formula & space group & case & measured & functional & result \\
\hline
tetragonal Hf3TaC4 & P4/mmm & - & - & r2SCAN meta-GGA & density 13.12 g/cm3; nearest-neighbor distance averaged over all atoms 2.266 Å; unit-cell edge length a 3.249 Å; cell parameter along the c axis 9.168 Å; ⟨dNN⟩ (Ta site, 6-fold coordination) 2.276 Å \\
tetragonal Mg3Sc4Zr & P4/mmm & - & - & r2SCAN meta-GGA & density 3.025 g/cm3; nearest-neighbor distance averaged over all atoms 3.176 Å; unit-cell edge length a 3.291 Å; cell parameter along the c axis 17.43 Å; ⟨dNN⟩ (Zr site, 12-fold coordination) 3.220 Å \\
hexagonal Sc3CuIn2Al3 & P-62m & - & - & r2SCAN meta-GGA & density 4.888 g/cm3; nearest-neighbor distance averaged over all atoms 2.691 Å; unit-cell edge length a 6.967 Å; cell parameter along the c axis 4.113 Å; ⟨dNN⟩ (Cu site, 9-fold coordination) 2.655 Å \\
cubic Ba2InPO6 & Fm-3m & +0.75% biaxial strain parallel to (001) & - & HSE06 hybrid DFT & density 6.952 g/cm3; nearest-neighbor distance averaged over all atoms 2.003 Å; d_min(Ba–first shell) 2.797 Å; distance from Ba to its farthest first-shell neighbor 2.815 Å; strain perpendicular to the (001) plane -0.647 % \\
trigonal KNaSnF6 & P312 & - & - & r2SCAN meta-GGA & density 3.153 g/cm3; nearest-neighbor distance averaged over all atoms 2.089 Å; unit-cell edge length a 5.753 Å; ⟨dNN⟩ (Sn site, 6-fold coordination) 1.977 Å \\
monoclinic HfMo2TiN2 & Pm & - & - & r2SCAN meta-GGA & density 9.709 g/cm3; nearest-neighbor distance averaged over all atoms 2.112 Å; unit-cell edge length a 4.787 Å; lattice parameter b 3.002 Å; cell parameter along the c axis 5.313 Å; conventional unit cell angle β 91.31 degrees \\
orthorhombic TiNbSi4 & F222 & - & - & r2SCAN meta-GGA & density 4.904 g/cm3; nearest-neighbor distance averaged over all atoms 2.540 Å; unit-cell edge length a 4.797 Å; lattice parameter b 8.308 Å; cell parameter along the c axis 8.601 Å; ⟨dNN⟩ (Nb site, 10-fold coordination) 2.697 Å \\
Na2Be2AsP & Imma & - & - & r2SCAN meta-GGA & density 2.853 g/cm3; nearest-neighbor distance averaged over all atoms 2.485 Å; unit-cell edge length a 5.403 Å; lattice parameter b 5.415 Å; cell parameter along the c axis 13.52 Å; mean nearest-neighbour (NN) distance of phosphorus for a coordination number of 4 2.251 Å \\
orthorhombic SrPbO2 & Pmmn & - & - & r2SCAN meta-GGA & density 6.273 g/cm3; nearest-neighbor distance averaged over all atoms 2.192 Å; unit-cell edge length a 3.742 Å; lattice parameter b 6.179 Å; cell parameter along the c axis 7.483 Å; mean nearest-neighbour (NN) distance of lead for a coordination number of 2 2.081 Å \\
triclinic ordered MnAs2.5P1.5 & P1 & - & - & r2SCAN meta-GGA & density 5.744 g/cm3; nearest-neighbor distance averaged over all atoms 2.300 Å; unit-cell edge length a 5.371 Å; lattice parameter b 6.097 Å; cell parameter along the c axis 6.099 Å; mean nearest-neighbour (NN) distance of phosphorus for a coordination number of 4 2.349 Å \\
orthorhombic SrNbNO2 & Ima2 & - & - & r2SCAN meta-GGA & density 5.710 g/cm3; nearest-neighbor distance averaged over all atoms 2.106 Å; unit-cell edge length a 5.705 Å; lattice parameter b 5.731 Å; cell parameter along the c axis 8.060 Å; ⟨dNN⟩ (Nb site, 6-fold coordination) 2.041 Å \\
monoclinic VW2N3 & Cm & - & - & r2SCAN meta-GGA & density 13.21 g/cm3; nearest-neighbor distance averaged over all atoms 2.120 Å; unit-cell edge length a 7.423 Å; lattice parameter b 2.830 Å; cell parameter along the c axis 5.626 Å; conventional unit cell angle β 101.5 degrees \\
orthorhombic BaSrLa2Ag8 & Immm & - & - & r2SCAN meta-GGA & density 7.072 g/cm3; nearest-neighbor distance averaged over all atoms 2.979 Å; unit-cell edge length a 4.774 Å; lattice parameter b 8.368 Å; cell parameter along the c axis 16.06 Å; ⟨dNN⟩ (Ag site, 3-fold coordination) 2.773 Å \\
trigonal MoWSi2C4 & P3m1 & - & - & r2SCAN meta-GGA & density 6.941 g/cm3; nearest-neighbor distance averaged over all atoms 1.922 Å; unit-cell edge length a 3.097 Å; cell parameter along the c axis 11.06 Å; ⟨dNN⟩ (Mo site, 4-fold coordination) 2.044 Å \\
rhombohedral Ti3Mo3Au2 & R32 & - & - & r2SCAN meta-GGA & density 10.66 g/cm3; nearest-neighbor distance averaged over all atoms 2.586 Å; unit-cell edge length a 7.096 Å; cell parameter along the c axis 8.840 Å; ⟨dNN⟩ (Mo site, 14-fold coordination) 2.931 Å \\
InAsSb2Se2Te4 & Pm & - & - & r2SCAN+D3(BJ) & density 6.311 g/cm3; nearest-neighbor distance averaged over all atoms 2.855 Å; unit-cell edge length a 7.107 Å; lattice parameter b 4.126 Å; cell parameter along the c axis 10.15 Å; conventional unit cell angle β 103.1 degrees \\
trigonal SrGe2Te3 & P-3m1 & - & - & r2SCAN meta-GGA & density 5.601 g/cm3; nearest-neighbor distance averaged over all atoms 3.082 Å; unit-cell edge length a 4.389 Å; cell parameter along the c axis 10.94 Å; ⟨dNN⟩ (Ge site, 6-fold coordination) 3.040 Å \\
Lu2NBi & P4/nmm & - & - & DFT (PBEsol) & density 11.22 g/cm3; nearest-neighbor distance averaged over all atoms 2.422 Å; unit-cell edge length a 4.402 Å; cell parameter along the c axis 8.755 Å; first-shell ⟨d⟩ at the Lu site 2.261 Å \\
monoclinic WSn3S5Se3 & Pm & - & - & rVV10 & density 5.307 g/cm3; nearest-neighbor distance averaged over all atoms 2.560 Å; unit-cell edge length a 5.874 Å; lattice parameter b 3.702 Å; cell parameter along the c axis 13.49 Å; conventional unit cell angle β 91.66 degrees \\
monoclinic SnSiGe5C & Pm & - & - & r2SCAN meta-GGA & density 5.256 g/cm3; nearest-neighbor distance averaged over all atoms 2.247 Å; unit-cell edge length a 6.340 Å; lattice parameter b 3.833 Å; cell parameter along the c axis 6.786 Å; conventional unit cell angle β 90.22 degrees \\
γ-GaSe & - & - & a = 3.755, c = 23.92 Å (γ); GaSe (phase not stated): density = 5.03 g/cm³ (298 K) & r2SCAN+D3(BJ) & density 5.039 g/cm3; nearest-neighbor distance averaged over all atoms 2.443 Å; unit-cell edge length a 3.755 Å; cell parameter along the c axis 24.08 Å; d_min(Ga–any atom) 2.429 Å \\
TaNiCu4 & F-43m & - & - & r2SCAN meta-GGA & density 11.13 g/cm3; nearest-neighbor distance averaged over all atoms 2.482 Å; unit-cell edge length a 6.655 Å; ⟨dNN⟩ (Ni site, 16-fold coordination) 2.789 Å \\
orthorhombic Cu3RhAl4 & Cmmm & - & - & r2SCAN meta-GGA & density 6.420 g/cm3; nearest-neighbor distance averaged over all atoms 2.556 Å; unit-cell edge length a 5.976 Å; lattice parameter b 8.353 Å; cell parameter along the c axis 4.160 Å; ⟨dNN⟩ (Cu site, 8-fold coordination) 2.562 Å \\
tetragonal V3TiRh2 & P4mm & - & - & r2SCAN meta-GGA & density 8.151 g/cm3; nearest-neighbor distance averaged over all atoms 2.573 Å; unit-cell edge length a 2.994 Å; cell parameter along the c axis 9.236 Å; first-shell ⟨d⟩ at the V site 2.760 Å \\